Na2ZnSnS4 in I-42m by PBEsol -> effective mass of electrons 0.25 m₀